DFT results

## PtTi2ScN (I4/mcm, tetragonal), (001) slab
r2SCAN meta-GGA results
surface energy: 1.99 J m⁻²

## TiBe16Ge7Si8P32 (I-4)
r2SCANh results
magnetic moment: 0.00 μB/atom

## Bi2S (P-3m1, trigonal)
r2SCAN+D4 results
elastic shear modulus: 18 GPa
elastic modulus: 46 GPa

## Pd4Pr3Ge4 (Immm, orthorhombic), (121) slab
r2SCAN meta-GGA results
surface energy: 1.01 J m⁻²

## nickel(II) hexachlorostannate(IV) (P-31c, trigonal), (0001) slab
r2SCAN+rVV10 results
semilocal EA: 4.92 eV
E_vac − E_VBM (semilocal DFT): 7.70 eV

## Bi8Ir7O29(BO3) (P1)
r2SCANh results
remark: the magnetic order is undecided
largest atom-resolved magnetic moment: 0.82 μ_B
Js: 0.04 T

## Sn3La6O2 (C2/m, monoclinic)
r2SCAN meta-GGA results
largest atom-resolved magnetic moment: 0.04 μ_B
Js: 0.04 T
abs(P(EF)): 14 %

## HgNi2Lu2 (Cmmm, orthorhombic)
r2SCAN meta-GGA results
formation enthalpy: -0.49 eV per atom

## Y4Si3 (I-43d, cubic), Cl_i
r2SCAN meta-GGA results
remark: with the framework broken
interstitial chlorine binding energy: -0.16 eV

## Au6InAl2 (C2/c)
r2SCAN+rVV10 results
formation enthalpy: -0.24 eV per atom

## ScHf (P-6m2), (10-10) surface
r2SCAN meta-GGA results
surface energy: 1.63 J m⁻²

## Cd3O2S (Cc)
r2SCAN+rVV10 results
theoretical density: 5.99 g/cm3
E_compound − E_competing phases: 109 meV/atom
cohesion energy: 3.16 eV per atom